Calculated properties

PBEsol on HSE06 geometries predicts that an N vacancy (charge +1; 1.9 Å into the amorphous Si4O5N2 from the interface; nearest its centre are O at 0.2 Å, Si at 1.7 Å and Si at 1.8 Å) in a stack of Si4O5N2-covered Si(001) (remark: atoms' shifts narrowly missed their lab check; one small model of the interface; atoms move off their sites) has a defect-induced O 1s BE shift in the initial-state approximation (one atom, 0.2 Å from the defect center) of 2.29 eV, a defect-induced Si 2p BE shift in the initial-state approximation (one atom, 1.7 Å from the defect center) of 1.26 eV, a defect-induced Si 2p BE shift in the initial-state approximation (one atom, 1.8 Å from the defect center) of 1.31 eV, a defect-induced Si 2p BE shift in the initial-state approximation (one atom, 1.9 Å from the defect center) of 1.27 eV, a defect-induced O 1s BE shift in the initial-state approximation (one atom, 2.4 Å from the defect center) of 0.78 eV and an initial-state ΔBE(O 1s) due to the defect (avg. of 2 atoms, 2.6 Å from defect center) of 0.81 eV.
PBEsol on HSE06 geometries gives an O vacancy (charge 0; 3.1 Å into the β-Ga2O3 from the interface; nearest its centre are Ga at 1.5 Å, Ga at 2.0 Å and Ga at 2.1 Å) in a stack of amorphous Al2O3 on β-Ga2O3(-201) (remark: atoms' shifts narrowly missed their lab check; one small model of the interface; the glass has partly ordered) a defect-induced O 1s XPS binding energy shift in the initial-state approximation for the one atom of the higher-valued of 2 types located 2.9 Å from the center of the defect of 0.25 eV, a defect-induced O 1s BE shift without final-state effects (one atom 3.0 Å from the defect center, lower signed value of the 2 site types there) of -0.24 eV, an average initial-state O 1s BE shift due to the defect for the 2 atoms in the higher-valued of 2 groups 3.0 Å from its center of 0.10 eV, a defect-induced O 1s BE shift without final-state effects (one atom 3.3 Å from the defect center, lower signed value of the 2 site types there) of -0.38 eV, an average initial-state O 1s BE shift due to the defect for the 2 atoms in the higher-valued of 2 groups 3.3 Å from its center of -0.04 eV and a defect-induced Ga 2p BE shift without final-state effects (one atom 3.4 Å from the defect center, lower signed value of the 2 site types there) of 0.04 eV.
PBEsol on HSE06 geometries predicts that interstitial O (charge -2; 3.4 Å into the amorphous Al2O3 from the interface; nearest its centre are O at 0.0 Å, Al at 1.8 Å and Al at 1.8 Å) in a stack of orthorhombic Hf0.5Zr0.5O2(100) slab supported on non-crystalline Al2O3 (remark: atoms' shifts narrowly missed their lab check; one small model of the interface; the alloy is an ordered stand-in; includes a wider rearrangement of the stack; a lower structure may be missing) has a defect-induced O 1s BE shift in the initial-state approximation (one atom, 2.8 Å from the defect center) of -0.53 eV, a defect-induced Al 2p BE shift in the initial-state approximation (one atom, 2.9 Å from the defect center) of -0.03 eV, a defect-induced O 1s BE shift without final-state effects (one atom 3.0 Å from the defect center, lower signed value of the 2 site types there) of -0.69 eV, a defect-induced O 1s XPS binding energy shift in the initial-state approximation for the one atom of the higher-valued of 2 types located 3.0 Å from the center of the defect of -0.32 eV, a defect-induced O 1s BE shift without final-state effects (one atom 3.1 Å from the defect center, lower signed value of the 2 site types there) of -0.57 eV and a defect-induced O 1s XPS binding energy shift in the initial-state approximation for the one atom of the higher-valued of 2 types located 3.1 Å from the center of the defect of -0.31 eV.
PBEsol on HSE06 geometries gives a Si dangling bond (backed by two Ge and one Si) with added OH (charge 0; 0.3 Å into the amorphous SiO2 from the Si0.75Ge0.25/SiO2 interface at the channel's lower face; nearest its centre are O at 0.5 Å, H at 1.0 Å and Si at 1.3 Å) in a stack of HfO2/SiO2 gate stack on Si0.75Ge0.25(001) biaxially strained to Si (remark: atoms' shifts narrowly missed their lab check; one small model of the interface; the alloy is an ordered stand-in) a defect-induced O 1s BE shift in the initial-state approximation (one atom, 3.3 Å from the defect center) of -0.04 eV, a defect-induced Si 2p BE shift in the initial-state approximation (one atom, 3.3 Å from the defect center) of 0.02 eV, a defect-induced O 1s BE shift in the initial-state approximation (one atom, 3.4 Å from the defect center) of -0.01 eV, a defect-induced O 1s BE shift in the initial-state approximation (one atom, 3.5 Å from the defect center) of 0.06 eV, a defect-induced Si 2p BE shift in the initial-state approximation (one atom, 3.6 Å from the defect center) of -0.06 eV and a defect-induced O 1s BE shift in the initial-state approximation (one atom, 3.7 Å from the defect center) of 0.12 eV.